Within r2SCAN, Ba₄Cu₃ScO₉ (Pm-3n, no. 223) is found to have an absorption cross section per unit volume of a small sphere in water from 400 to 700 nm of 6.1 μm²/μm³ and an absorption cross section per unit volume of a small sphere in water from 700 to 1350 nm of 19 μm²/μm³.
Within r²SCAN+rVV10, GdSbAt6 (C2) is found to have a site-projected magnetic moment of Gd of 7.03 μ_B.
Within r²SCAN+U+rVV10, KSrMnBr₅ (C2/c, no. 15) is found to have an E_VBM − E_VBM(opposite spin) of 0.30 eV and an onset of opposite-spin states above the bottom of the conduction band of 0.32 eV.
Zr₂MnIr (P4/mmm, no. 123) was studied in r2SCAN, where its bare intraband plasma frequency ħω_p equals 3.37 eV, its lowest unscreened intraband plasma energy over electric-field directions equals 1.21 eV, its energy of the lowest-lying plasmon equals 14.52 eV, its LSPR quality factor −ε′/ε″ (λ = 633 nm) equals 0.24, its solar absorptance at zero transmittance equals 42 % and its VLT (10 nm film) equals 25 %.
Lu₂Mn₂O₇ (Fd-3m, no. 227) was studied in r²SCAN+U, where its energy above the ground-state hull equals 0.0 meV/atom and its density equals 8.04 g/cm3.
Within r²SCAN+rVV10, H₃S₂ (P1, no. 1) is found to have a calculated E_g^dir of 4.10 eV.
Within r2SCAN, BaSr₂ZnO₄ (Cmcm, no. 63) is found to have a single-crystal elastic constant C44 of 36.0 GPa, a single-crystal elastic constant C55 of 48.2 GPa and a single-crystal elastic constant C66 of 47.0 GPa.
MoNi₄Pd (F-43m, no. 216) was studied in r2SCAN, where its L* equals 86, its redness (a*) equals 4, its CIELAB yellow-blue coordinate b* equals 5 and its chroma C* equals 6.
ZnS (zinc(II) sulfide) (P3m1, no. 156) was studied in r2SCAN, where its single-crystal elastic constant C11 equals 130 GPa, its single-crystal elastic constant C12 equals 60.1 GPa, its single-crystal elastic constant C13 equals 45.1 GPa, its single-crystal elastic constant C33 equals 147 GPa, its single-crystal elastic constant C44 equals 30.8 GPa and its single-crystal elastic constant C14 equals 0.0 GPa.
Within r²SCAN+rVV10, Zn₂GeBr₆ (C2/c, no. 15) is found to have an effective mass of electrons of 0.75 m₀.
Within r²SCAN+rVV10, Tl3La2PmS6 (C2/m) is found to have a ΔH_f of -1.7 eV/atom.
C9H13NO6S (P21) was studied in r²SCAN+rVV10, where its compression modulus equals 22 GPa.
Li₂Ta₂O₃F₆ (P3₁21, no. 152) was studied in r2SCAN, where its Pugh ratio (K/G) equals 2.71, its compressional wave velocity equals 3.89 km s⁻¹, its transverse elastic wave velocity v_t equals 1.94 km s⁻¹, its mean sound speed equals 2.17 km s⁻¹, its Debye temperature equals 265 K and its lower limit of lattice thermal conductivity equals 0.72 W/(m·K).
Within r2SCAN, CaIrAl₂ (Cmcm, no. 63) is found to have a rigidity modulus of 43.2 GPa, an E of 106 GPa, a Poisson's coefficient ν of 0.22, a density of 5.90 g/cm3, a K of 59.4 GPa and a universal elastic anisotropy (A_U) of 0.82.
Within r2SCAN, V₃PdCu (I4mm, no. 107) is found to have a volume of 13 Å³/atom.
Within r²SCAN+SOC, K₂Ga₂As₂O (C2/m, no. 12) is found to have a valence-band spin splitting of 0.00 meV, a spin-splitting parameter α of the valence band of 0.00 eV Å, a SOC-induced conduction-band spin splitting of 0.00 meV and a spin-splitting parameter α of the conduction band of 0.00 eV Å.
Y₆MgIn (P4/mmm, no. 123) was studied in r2SCAN, where its density of states at the Fermi energy equals 0.92 per eV per atom.
Hf4C2Se (R-3m) was studied in r2SCAN, where its reflection dip wavelength λ_dip equals 400 nm and its reflectance at the dip equals 31 %.
CsV(SO4)2 (P-3) was studied in r²SCAN+U shifted to the HSE06 gap, where its direct optical absorption onset E_onset at 1 μm⁻¹ equals 3.47 eV, its calculated absorption onset relative to the band gap equals 0.24 eV, its direct optical absorption onset E_onset at 10 μm⁻¹ equals 5.03 eV, its direct contribution to the absorption coefficient at 589 nm equals 0.00 per μm and its photovoltaic efficiency limit of a 0.5 μm film from direct optical transitions equals 1.0 %.
Within r2SCAN, SrNiGaGe₂ (I-4m2, no. 119) is found to have a plasma energy ħω_p of 3.97 eV, an rms band velocity at the Fermi level of 6.09 ×10⁵ m/s, a ρλ of 19.9 ×10⁻¹⁶ Ω m², a minimum plasma frequency of 2.92 eV, a maximum Drude plasma frequency of 4.39 eV and a product of bulk resistivity and mean free path (ρ_0λ) along the optimal axis of 16.9 ×10⁻¹⁶ Ω m².
Within r²SCAN+SOC, double perovskite NaBa₂IO₆ is found to have a valence-band Δ_SO of 0.018 eV, a valence-band spin splitting of 0.00 meV, a spin-splitting parameter α of the valence band of 0.00 eV Å, a SOC-induced conduction-band spin splitting of 0.00 meV and a spin-splitting parameter α of the conduction band of 0.00 eV Å.
Within r2SCAN, La₂Pd₂Au₃ (C2/m, no. 12) is found to have a volume of 22 Å³/atom.
Ca3Al2N4 (P212121) was studied in r2SCAN, where its avg. Bader charge (Ca) equals 1.44 e, its avg. Bader charge (Al) equals 2.45 e and its avg. Bader charge (N) equals -2.30 e.
Within r2SCAN, La2Rh4PtGe3 (P-4m2) is found to have a hyperbolic bandwidth of 0.00 eV and a mean imaginary dielectric constant ε₂ due to interband transitions at wavelengths of 800 to 2500 nm of 39.
Within r²SCAN+rVV10, C₄H₄Al₂Br₆N₂ (P2₁/c, no. 14) is found to have an electron effective mass at 2° from the c axis of 8.3 m₀ and an electron effective mass along b of 22 m₀.
Within r2SCAN, Au4Sn (C2/m) is found to have a 5d-projected local density of states at the Fermi level per eV per gold atom of 0.075, a 5s-projected local density of states at the Fermi level per eV per tin atom of 0.10 and a 5p-projected local density of states at the Fermi level per eV per tin atom of 0.40.
Sr₃Ni₂Zn₂P₄ (P-3m1, no. 164) was studied in r2SCAN, where its ΔH_f equals -0.9 eV/atom.
Within r2SCAN, BaHfH₆ (P2/c, no. 13) is found to have an energy above the ground-state hull of 0.0 meV/atom, a cohesive energy E_c of 3.28 eV/atom, a density of 5.92 g/cm3 and a formation energy per atom including spin-orbit coupling of -0.478 eV/atom.
HfPdPtIn (F-43m, no. 216) was studied in r2SCAN, where its single-crystal elastic constant C11 equals 191 GPa, its single-crystal elastic constant C12 equals 165 GPa and its single-crystal elastic constant C44 equals 70.2 GPa.
Within r2SCAN, La₂NiSi₃ (Fmmm, no. 69) is found to have an average Bader volume of La of 22.3 Å^3, an average Bader volume of Ni of 18.0 Å^3 and an average Bader volume of Si of 21.4 Å^3.
La₃Zr₇Ir₄ (C2/m, no. 12) was studied in r2SCAN, where its plasma energy ħω_p equals 2.21 eV, its rms band velocity at the Fermi level equals 2.20 ×10⁵ m/s, its ρλ equals 24.1 ×10⁻¹⁶ Ω m², its minimum plasma frequency equals 2.02 eV, its maximum Drude plasma frequency equals 2.47 eV and its product of bulk resistivity and mean free path (ρ_0λ) along the optimal axis equals 19.0 ×10⁻¹⁶ Ω m².
Nb2Co2Ga (P4/mbm) was studied in r2SCAN, where its bare intraband plasma frequency ħω_p equals 2.53 eV, its lowest unscreened intraband plasma energy over electric-field directions equals 2.25 eV, its energy of the lowest-lying plasmon equals 18.03 eV, its solar absorptance at zero transmittance equals 41 %, its VLT (10 nm film) equals 13 % and its hyperbolic bandwidth equals 0.00 eV.